Calculated properties

formula  functional  remark  result
single Rh atom on free-standing graphene with a one-ring six-atom hole  r²SCAN+rVV10  not checked against measurements; the atom falls into the opening, which then holds it; leaving the opening costs more  energy barrier for passing through the monolayer from the landing site 0.00 eV
1H-NbS2 monolayer, free-standing, with one top-side S point vacancy and one Ni atom  r²SCAN+rVV10 on rev-vdW-DF2 geometries  not checked against measurements; a trap on the path costs more to leave; noisy, as this method makes the sheet falsely magnetic  ΔE‡ for downward passage through the sheet, relative to the landing site on the upper face 1.46 eV; through-layer migration barrier for an atom landing on the lower face, relative to its landing site 2.16 eV
one V atom on free-standing pristine monolayer 1T-PtSe2  RPBE on r²SCAN+rVV10 geometries  not checked against measurements; a trap on the path costs more to leave  energy barrier for passing through the monolayer from the landing site 0.28 eV
one Cu atom on free-standing monolayer 1H-MoS2 with two S vacancies, one in each face and as close as they can be, at 4% biaxial tension  rev-vdW-DF2 on r²SCAN+rVV10 geometries  not checked against measurements; leaving the opening costs more  energy barrier for passing through the monolayer from the landing site 1.04 eV
free-standing monolayer 1H-MoS2 with one Nb_Mo substitutional defect and one adsorbed Cr atom  rev-vdW-DF2 on r²SCAN+rVV10 geometries  not checked against measurements; assumes that the spin changes freely  energy barrier for passing through the monolayer from the landing site 3.39 eV
isolated Mn atom on a suspended pristine InSe monolayer  r²SCAN+rVV10  not checked against measurements; the top is a crossing of two electronic states; may not be converged; a trap on the path costs more to leave  energy barrier for passing through the monolayer from the landing site 0.18 eV
one Au atom on free-standing monolayer h-BN with a single B vacancy, at 2% biaxial tension  RPBE on r²SCAN+rVV10 geometries  not checked against measurements; assumes that the spin changes freely; leaving the opening costs more  energy barrier for passing through the monolayer from the landing site 0.73 eV
Sn single atom on free-standing graphene with a V_C defect whose 3 nearest-neighbour atoms are substituted by N  rev-vdW-DF2 on r²SCAN+rVV10 geometries  not checked against measurements  energy barrier for passing through the monolayer from the landing site 5.54 eV
one Cs atom on free-standing monolayer 1H-MoS2 with two neighbouring empty S columns  rev-vdW-DF2 on r²SCAN+rVV10 geometries  not checked against measurements  energy barrier for passing through the monolayer from the landing site 5.80 eV
one niobium atom on a free-standing graphene sheet with a 21.8° tilt boundary of 5- and 7-membered carbon rings  r²SCAN+rVV10  not checked against measurements  energy barrier for passing through the monolayer from the landing site 4.25 eV
1H-MoS2 monolayer, free-standing, with one top-side S point vacancy and one Zn atom  r²SCAN+rVV10  not checked against measurements; assumes that the spin changes freely  ΔE‡ for downward passage through the sheet, relative to the landing site on the upper face 4.97 eV; through-layer migration barrier for an atom landing on the lower face, relative to its landing site 4.09 eV
one Ti atom on free-standing graphene with a Stone-Wales defect  rev-vdW-DF2 on r²SCAN+rVV10 geometries  not checked against measurements  energy barrier for passing through the monolayer from the landing site 3.24 eV